Simulation summary

We ran PBEsol on HSE06 geometries on the Hᵢ-Sn_Ga complex in GaAs (+1 charge state, S = 1/2, near-C3v symmetry) (remark: this charge is never the stable one) and found that its total spin-up minus spin-down population of the As atoms is 0.48 electrons, its total spin-up minus spin-down population of the Ga atoms is 0.16 electrons, its total spin-up minus spin-down population of the H atoms is 0.10 electrons and its total spin-up minus spin-down population of the Sn atoms is 0.25 electrons.

When a free-standing (001) film of 6 cation layers cut from antipolar orthorhombic (Pbca) ZrO2 (indexed on a 10.1 × 5.3 × 5.1 Å cell, bare, doped with 1 Ti for Zr per 53 Å² cell, dopants in the outermost cation layer) is calculated with LDA on r2SCAN+rVV10 geometries (remark: not checked against measurements), the energy of solution of rutile TiO₂ with formation of monoclinic ZrO₂ is -0.386 eV per Ti and the change in vacuum-level offset upon doping (face nearer the dopants minus far face) is 0.18 eV.

When the first transition state for cleavage of the Si–O bond in the SiO₂ cluster model Si(OSiH₃)(OH)₂-OSiH₃ by OH⁻ in aqueous solution (1 further explicit water, etchant at 1 mol/L, associative path; at this point: Si-O forms and H transfer) is calculated with ωB97M-V/SMD//B3LYP-D4, the Si–O(leaving group) Wiberg bond index is 0.64, the IAO charge on the central Si atom is 1.89 e, the IAO charge on the leaving O is -1.03 e and the WBI(Si–O, forming) is 0.21.

We ran PBEsol on r2SCAN geometries on Co_i in amorphous La₂Hf₂O₇ (q = 0, mean over supercells) (remark: not checked against measurements; a learned potential made the glass) and found that its Em for migration 10 Å away from the lowest-energy site is 1.25 eV.

We ran LAK on r2SCAN geometries on an O atom (bonded to 2 Ga and 2 Zn at 1.86 to 2.21 Å) in amorphous oxide of Ga and Zn in the atomic ratio 1:1 (quenched, defect-free, sample ID 5) (remark: such values missed their lab check; a learned potential made the glass) and found that its ¹⁷O QCC (C_Q) is 2.63 MHz.

We ran r2SCAN with HSE06 band edges on Li on Ga's site in α-Ga2O3 in R-3c (with chemical potentials relative to the elements of 0 eV for Li and 0 eV for Ga) (remark: not checked against measurements) and found that its energy of formation for net charge +2 with the electron chemical potential at the VBM is 3.04 eV, its energy of formation for net charge +1 with the electron chemical potential at the VBM is 3.95 eV, its energy of formation for net charge 0 with the electron chemical potential at the VBM is 4.45 eV, its energy of formation for net charge -2 with the electron chemical potential at the VBM is 7.16 eV and its defect formation energy at mid-gap is 2.52 eV.

When V dissolved in W₂C in P3̄1m (chemical-potential range limited by precipitation of the pure elements or by vacancies forming spontaneously, without other compounds as competing phases) is calculated with optB86b-vdW on r2SCAN geometries (remark: the same calculation in r2SCAN missed its lab check), the activation energy for W-vacancy-mediated diffusion at equilibrium under W-rich conditions, referenced to the most stable site is 4.24 eV and the equilibrium activation energy Q for diffusion via W vacancies in the C-rich limit, measured from its lowest-energy site is 4.16 eV.

When Hf on Ga's site in GaAlSb2 in P-4m2 (an ordered alloy) is calculated with DD-RSH-CAM (remark: this method missed its lab check on levels), the zero-phonon line for hole capture in charge state 0 is 0.80 eV, the relaxation energy for hole capture in charge state 0 is 0.07 eV, the peak emission energy Eem for hole capture at charge 0 (if radiative) is 0.73 eV and the emission FWHM at 300 K for hole capture in charge state 0 is 0.14 eV.

When the N_O-La_Zr complex in m-ZrO₂ (charge -1, spin 1/2, on the O site with 4 Zr at a mean 2.21 Å, about C1 symmetry, nucleus: O with 3 Zr at 2.05 to 2.13 Å, 2.83 Å from the atom with the most spin) is calculated with r2SCAN on HSE06 geometries (remark: this charge is never the stable one; in a test radical the isotropic part was over 25% off the all-electron value), the isotropic ¹⁷O HFCC is -4.47 MHz and the ¹⁷O anisotropic HFCC A_aniso (A∥ = A_iso + 2A_aniso) is -2.71 MHz.

We ran r2SCAN molecular dynamics on one impact of a neutral 15 eV Ar atom on Mo(110) with 0.5 ML O in threefold hollows, (2×1) (incidence 0° from the normal, target 0.1 Å from the outermost atom, O, straight path 0.10 Å from O elevated 1.1 Å above the top and 1.65 Å from Mo at the top, T_slab = 0 K, depth counted down from the host's highest atom, negative above) (remark: one trajectory, not a mean) and found that its slab KE at t = 1.3 fs is 0.00 eV, its slab KE at t = 8.9 fs is 0.00 eV, its slab KE at t = 16.7 fs is 0.08 eV, its slab KE at t = 25.7 fs is 2.42 eV, its slab KE at t = 27.9 fs is 3.67 eV and its slab KE at t = 55.3 fs is 9.49 eV.

When an intermediate of the gas-phase protolysis MoCp2Cl2 + N2H4 → Mo(NH2NH)Cp2Cl + HCl (2S + 1 = 1, sole reacting bonds: old H-N, new Mo-N) is calculated with ωB97M-V//ωB97X-D3(BJ) (remark: not checked against measurements), the H(298 K) − ΣH(free reactants, 298 K) is -42.6 kJ/mol.

When a C atom (bonded to 3 H and N; C-N 1.46 Å; one of 4 alike) of intact adsorbed Hf(NMe2)4 on hydroxyl-terminated wurtzite ZnO(0001) with bridging OH at a surface density of 5.6 nm⁻² (0.92 nm⁻² coverage) is calculated with PBEsol ΔSCF on r2SCAN+rVV10 geometries (remark: not checked against measurements; the slab has an unscreened polarization field; a bond of the surface opens), the core-level C 1s binding-energy shift relative to C bonded to 3 H and N in gaseous Hf(NMe2)4, a mean over 8 such atoms is -2.39 eV.